Simulation summary

optB88-vdW//rev-vdW-DF2 predicts that the reaction Ru(EtCp)* + O* → Ru(cyclo[C(CHCH3)CHCHCHCH])* + OH* on Ru(0001) (remark: the same calculation in rev-vdW-DF2 missed its lab check; the barrier may be too low, as DFT didn't follow the whole path) has an activation barrier from reactants adsorbed at infinite separation of 1.52 eV.